Calculated properties

ωB97M-V//ωB97X-D3(BJ) run on gas-phase dissociation MoCp(CO)2(NO)⁻ → Mo(CO)2(NO) + Cp⁻ (remark: not checked against measurements; the double hybrid and the other functionals disagree) finished: reaction energy for dissociation at 0 K = 4.19 eV
ωB97M-V//ωB97X-D3(BJ) run on I⁻ formation from gas-phase ZnClI⁻ by neutral loss of ZnCl (remark: not checked against measurements) finished: reaction energy for dissociation at 0 K = 1.49 eV
ωB97M-V//ωB97X-D3(BJ) run on Br loss from ZrCl3Br⁺ to give ZrCl3⁺ in the gas phase (remark: not checked against measurements) finished: reaction energy for dissociation at 0 K = 1.20 eV
ωB97M-V//ωB97X-D3(BJ) run on dissociation of Co(CO)3(NO)⁺ into Co(CO)3⁺ and NO in the gas phase (remark: not checked against measurements; far from the other functionals; spin-contaminated) finished: reaction energy for dissociation at 0 K = 0.88 eV
ωB97M-V//ωB97X-D3(BJ) run on the gas-phase dissociation WSF4⁺ → WSF3⁺ + F (remark: not checked against measurements) finished: reaction energy for dissociation at 0 K = 2.38 eV
ωB97M-V//ωB97X-D3(BJ) run on dissociation of SnH(OH)3⁺ into SnH(OH)2⁺ and OH in the gas phase (remark: not checked against measurements) finished: reaction energy for dissociation at 0 K = 1.18 eV
ωB97M-V//ωB97X-D3(BJ) run on SiF3(NCO)⁻(g) → SiF3(g) + NCO⁻(g) (remark: not checked against measurements) finished: reaction energy for dissociation at 0 K = 2.29 eV
ωB97M-V//ωB97X-D3(BJ) run on gas-phase unimolecular decomposition of the SnClBr cation to SnBr + Cl⁺ (remark: not checked against measurements) finished: reaction energy for dissociation at 0 K = 7.17 eV
ωB97M-V//ωB97X-D3(BJ) run on the gas-phase dissociation CHF2I⁺ → CHF2 + I⁺ (remark: not checked against measurements) finished: reaction energy for dissociation at 0 K = 2.67 eV
ωB97M-V//ωB97X-D3(BJ) run on gas-phase dissociation Ga(O2CH)⁺ → Ga + O2CH⁺ (rearranged) (remark: not checked against measurements) finished: reaction energy for dissociation at 0 K = 2.90 eV
ωB97M-V//ωB97X-D3(BJ) run on gas-phase dissociation BMe(OiPr)⁻ → B(OiPr) + CH3⁻ (remark: not checked against measurements) finished: reaction energy for dissociation at 0 K = 2.43 eV
ωB97M-V//ωB97X-D3(BJ) run on the gas-phase dissociation SiHFBrI⁺ → SiHFBr + I⁺ (remark: not checked against measurements) finished: reaction energy for dissociation at 0 K = 3.64 eV
ωB97M-V//ωB97X-D3(BJ) run on I atom loss from the rearranged gas-phase CHI3⁺ ion to give CHI2⁺ (remark: not checked against measurements) finished: reaction energy for dissociation at 0 K = 0.58 eV
ωB97M-V//ωB97X-D3(BJ) run on the gas-phase dissociation ReO2(NH2)⁺ → ReO(NH2) + O⁺ (remark: not checked against measurements) finished: reaction energy for dissociation at 0 K = 11.76 eV
ωB97M-V//ωB97X-D3(BJ) run on F loss from TeOF3⁺ to give TeOF2⁺ in the gas phase (remark: not checked against measurements; a ground state's spin is unsure) finished: reaction energy for dissociation at 0 K = 1.95 eV
ωB97M-V//ωB97X-D3(BJ) run on the gas-phase dissociation Mo(allyl)2⁻ → Mo(allyl) + allyl⁻ (remark: not checked against measurements; a ground state's spin is unsure) finished: reaction energy for dissociation at 0 K = 3.51 eV
ωB97M-V//ωB97X-D3(BJ) run on IrCl3(OH)⁻(g) → IrCl3⁻(g) + OH(g) (remark: not checked against measurements; a ground state's spin is unsure) finished: reaction energy for dissociation at 0 K = 3.29 eV
ωB97M-V//ωB97X-D3(BJ) run on the gas-phase dissociation TiCp2Cl2⁺ → TiCp2Cl + Cl⁺ (remark: not checked against measurements) finished: reaction energy for dissociation at 0 K = 7.71 eV
ωB97M-V//ωB97X-D3(BJ) run on gas-phase dissociation IrCp(CO)(NH3)⁻ (in loosely held pieces) → Ir(CO)(NH3) + Cp⁻ (remark: not checked against measurements) finished: reaction energy for dissociation at 0 K = 1.48 eV
ωB97M-V//ωB97X-D3(BJ) run on gas-phase dissociation [(AlBr3)2]⁻ (rearranged) → AlBr3⁻ + AlBr3 (remark: not checked against measurements) finished: reaction energy for dissociation at 0 K = 1.46 eV
ωB97M-V//ωB97X-D3(BJ) run on gas-phase dissociation Hf(NH2)3(NMe2)⁺ → Hf(NH2)3 + NMe2⁺ (remark: not checked against measurements; a ground state's spin is unsure; the ion is taken intact, though it has a lower isomer) finished: reaction energy for dissociation at 0 K = 5.68 eV
ωB97M-V//ωB97X-D3(BJ) run on the gas-phase dissociation CH2FCN⁻ (much stretched) → CH2F⁻ + CN, parent molecule: fluoroacetonitrile (remark: not checked against measurements) finished: reaction energy for dissociation at 0 K = 5.02 eV
ωB97M-V//ωB97X-D3(BJ) run on gas-phase dissociation SiHMeCl⁻ → SiHMe + Cl⁻ (remark: not checked against measurements) finished: reaction energy for dissociation at 0 K = 1.79 eV
ωB97M-V//ωB97X-D3(BJ) run on rearranged TiH3⁺ → TiH2 + H⁺ (gas phase) (remark: not checked against measurements) finished: reaction energy for dissociation at 0 K = 8.91 eV